formula & symmetry & case & measured & method & bulk modulus [GPa] \\
\hline
Mg$_{2}$SSe & R3m, no. 160 & - & - & PET-OMAD-S (machine-learned potential) & 50 \\
fcc La & - & - & bulk modulus = 24.8 GPa (fcc) & MACE-MPA-0 (machine-learned potential) & 23 \\
Na$_{3}$LiCl$_{4}$ & P$\bar{4}$3m, no. 215 & - & - & PBE & 18 \\
RbI & Pm$\bar{3}$m, no. 221 & on the lattice of CsI & unstrained RbI (rock salt, Fm-3m): bulk modulus = 10.52 GPa (single crystal, 295 K, isothermal, ultrasonic pulse) & MS2 & 7 \\
MgHgSeTe & P3m1, no. 156 & - & - & PBE & 37 \\
ScTiCo$_{4}$ & F$\bar{4}$3m, no. 216 & - & - & SevenNet-0 (machine-learned potential) & 162 \\
simple cubic Bi & - & - & Bi (R-3m): bulk modulus = 31.5 GPa (298 K, isothermal) & PBEsol & 53 \\
TaNbN$_{2}$ & P$\bar{6}$m2, no. 187 & - & - & PBE & 327 \\